DFT results

FeZr₃ (C2/m) by r²SCAN, from the Fermi surface → mean free-carrier plasma frequency ωpl 2.36 eV
Mg₂NiPtSb₂ (P4̄m2) by r²SCAN+rVV10, from the Fermi surface → mean free-carrier plasma frequency ωpl 5.38 eV
Ba2BiSb2 (Immm) by r²SCAN+rVV10, from the Fermi surface → mean free-carrier plasma frequency ωpl 3.70 eV
CLu₂Pb (P6₃/mmc) by r²SCAN+rVV10, from the Fermi surface → mean free-carrier plasma frequency ωpl 4.67 eV
Ti2Mo3Ge3 (Fmm2) by r²SCAN+rVV10, from the Fermi surface → mean free-carrier plasma frequency ωpl 2.17 eV
D022 Al₃V (I4/mmm) by PBE, from the Fermi surface → mean free-carrier plasma frequency ωpl 1.23 eV
IMo₄S₈ (P2/m) by r²SCAN+rVV10, from the Fermi surface → mean free-carrier plasma frequency ωpl 2.31 eV
YNbCo2Ge2Si2 (Immm) by r²SCAN, from the Fermi surface → mean free-carrier plasma frequency ωpl 2.62 eV
AgS₆Ti₃ (R3̄) by r²SCAN+rVV10, from the Fermi surface → mean free-carrier plasma frequency ωpl 2.29 eV
Al₂CaSi₂ (P3̄m1) by r²SCAN, from the Fermi surface → mean free-carrier plasma frequency ωpl 1.34 eV
AuMg₂Na (Fm3̄m) by r²SCAN, from the Fermi surface → mean free-carrier plasma frequency ωpl 6.97 eV
Fe₃Ti (Pm3̄m) by r²SCAN, from the Fermi surface → mean free-carrier plasma frequency ωpl 3.67 eV
Th3Pd4 (R-3) by r²SCAN, from the Fermi surface → mean free-carrier plasma frequency ωpl 2.57 eV
Te₄Zr₅ (I4/m) by r²SCAN+rVV10, from the Fermi surface → mean free-carrier plasma frequency ωpl 2.50 eV
LiCaPb (P-6m2) by r²SCAN, from the Fermi surface → mean free-carrier plasma frequency ωpl 2.60 eV
Pd₃Th (Pm3̄m) by r²SCAN, from the Fermi surface → mean free-carrier plasma frequency ωpl 1.98 eV
CuLa₄Te₈ (Pm) by r²SCAN+rVV10, from the Fermi surface → mean free-carrier plasma frequency ωpl 3.23 eV
LaSb₂Zn (P4/nmm) by r²SCAN+rVV10, from the Fermi surface → mean free-carrier plasma frequency ωpl 4.54 eV
Ni₄P₉Sn₃ (R3) by r²SCAN, from the Fermi surface → mean free-carrier plasma frequency ωpl 1.60 eV
P₂V (C2/m) by r²SCAN+rVV10, from the Fermi surface → mean free-carrier plasma frequency ωpl 1.19 eV
ReSiZr (P6̄2m) by PBE, from the Fermi surface → mean free-carrier plasma frequency ωpl 2.15 eV
Rb2BaAu3Sb3 (P63/mcm) by r²SCAN+rVV10, from the Fermi surface → mean free-carrier plasma frequency ωpl 3.52 eV
AuGaLi₂ (F4̄3m) by r²SCAN, from the Fermi surface → mean free-carrier plasma frequency ωpl 7.87 eV
YAlGe (Cmcm) by r²SCAN, from the Fermi surface → mean free-carrier plasma frequency ωpl 4.17 eV